First-principles data

r²SCAN+rVV10 predicts that the etch step (*Si)(*SiH)2SiH + F2(g) → (*Si)(*SiH)2SiF + HF(g) (F2 replacing H) on H-covered Si(110) with one adatom bound to each topmost Si (1.25 nm² surface cell) has a length of the newly formed Si–F bond in the product of 1.62 Å. r²SCAN+rVV10 predicts that the etch step (*O)3SiF + HF(g) + H2O(g) → (*O)2SiF2 + *OH + H2O(g) (HF breaking the Si-O back bond, with H2O as the proton's relay; biaxially strained by +2%) on α-cristobalite SiO2(101) with 4.9 single silanols per nm² (1.70 nm² cell) has a length of the newly formed Si–F bond in the product of 1.58 Å and a length of the newly formed O–H bond in the product of 0.96 Å.